| Compound | Space group | System | Functional | Remark | Result |
|---|---|---|---|---|---|
| trigonal AlIn$_{3}$N$_{3}$P (11$\bar{2}$0) surface | P3m1, No. 156 | t$_{film}$ = 3.5 Å | HSE12 | doubtful: this k-mesh is coarse for a metal | electron affinity 3.3 eV |
| rhombohedral ZnBi$_{2}$MnO$_{6}$ (zinc bismuth manganese oxide) | R3, No. 146 | neutral hydrogen interstitial, supercell size: 30 atoms | HSE | - | largest shift of a host atom 0.474 Å |
| tetragonal intermetallic Ni$_{5}$Cu | P4/mmm, No. 123 | - | HSE12s | - | computed band gap 0.0 eV |
| orthorhombic Pd$_{3}$S (palladium sulfide) | Cmcm, No. 63 | substitutional antimony on the palladium site (9-fold site), site fraction 1/24 | HSE | - | substitution energy 0.8 eV |
| tetragonal Ag$_{2}$TeI$_{4}$ (100) surface | I4/m, No. 87 | t$_{film}$ = 16.0 Å | HSE | - | electron affinity 4.8 eV |
| monoclinic Sn$_{2}$Zn$_{2}$GeO$_{8}$ | C2/m, No. 12 | - | GGA-PBEsol | - | bulk modulus 52 GPa |
| monoclinic Sc$_{5}$ZrP$_{6}$ (scandium zirconium phosphide) | C2/m, No. 12 | - | PET-OMat-S (machine-learned potential) | - | bulk modulus 99 GPa |
| Eu2PI | R-3m | neutral I vacancy, 28-atom cell | r²SCAN | doubtful: the average over energy may be far from the value at the Fermi level itself, and can even change the other way | density of states within about 0.4 eV of the Fermi level 3.571 states/eV per atom |